Computed values

According to r2SCAN, Hf₂TiGa₂ (P4/mbm) has a mean density of states in a window of roughly ±0.4 eV centred on EF of 0.574 states/eV per atom, a spin polarization near the Fermi level of 3.09 % and a maximum spin magnetic moment on a single atom of 1.189 μB.
According to r2SCAN+D3(BJ)-ATM, Nb₅SiAs₂ (C2/c) has a mean density of states in a window of roughly ±0.4 eV centred on EF of 0.513 states/eV per atom.
According to OFR2, La₂Cu₂O₅ (Pbam) has a mean density of states in a window of roughly ±0.4 eV centred on EF of 0.248 states/eV per atom.
According to r2SCAN, the Nb_Ti⁰ defect in TiNbCo₅Al (Pmm2) (calculated in a cell of 32 atoms) has a mean density of states in a window of roughly ±0.4 eV centred on EF of 0.707 states/eV per atom.
At the r2SCAN level, HfMn4As2 (P42/mnm) shows a mean density of states in a window of roughly ±0.4 eV centred on EF of 0.694 states/eV per atom, a spin polarization near the Fermi level of -5.66 % and a maximum spin magnetic moment on a single atom of 1.634 μB.
According to r2SCAN, the Mn_Co defect (site 1 of 2) in Sr₂Co₂O₅ (Cm) (substitution level 1/8) has a mean density of states in a window of roughly ±0.4 eV centred on EF of 0.183 states/eV per atom, a spin polarization near the Fermi level of -28.68 %, a total spin moment per cell of 27.86 μB and a maximum spin magnetic moment on a single atom of 2.811 μB.
According to r2SCAN+SOC, Hf3Al2 (P42/mnm) has a mean density of states in a window of roughly ±0.4 eV centred on EF of 0.845 states/eV per atom.
At the r2SCAN+rVV10 level, TiCr₃Te₈ (R-3m) shows a mean density of states in a window of roughly ±0.4 eV centred on EF of 0.401 states/eV per atom and a maximum spin magnetic moment on a single atom of 3.090 μB.